Ge6SSe4Te (space group P1), neutral interstitial Cu (Cu_i), 24-site supercell / DFT (PBEsol) / theoretical gap between filled and empty levels: 0.000 eV
In3Ga3P4As2 (space group Pmm2), neutral In vacancy (VIn) (next to 2 As and 2 P), 24-site supercell / DFT-LDA / theoretical gap between filled and empty levels: 0.000 eV
Al3B5P5As3 (space group P3m1) / PBEsol+D3(BJ) / theoretical gap between filled and empty levels: 0.000 eV
2H delafossite CuAlO2, Ga on the Cu site (GaCu), site fraction 1/8 / MS2 / theoretical gap between filled and empty levels: 0.064 eV
Ga5AlPSb5 (space group P1), neutral Sb vacancy (VSb) (site 3 of 5), 24-site supercell / r2SCAN meta-GGA / theoretical gap between filled and empty levels: 0.000 eV
SnGe5S3Te3 (space group P1), Se on the Te site (SeTe) (site 3 of 3), site fraction 1/12 / DFT (PBEsol) / theoretical gap between filled and empty levels: 0.109 eV
21R-SiC (space group R3m), Mg on the Si site (MgSi) (site 3 of 7), x_Mg = 14.3% / HSE06 hybrid DFT / theoretical gap between filled and empty levels: 0.000 eV
2H ε-GaSe, Au on the Se site (AuSe) (site 2 of 2), site fraction 1/16 / HSE06+D3(BJ) / theoretical gap between filled and empty levels: 0.000 eV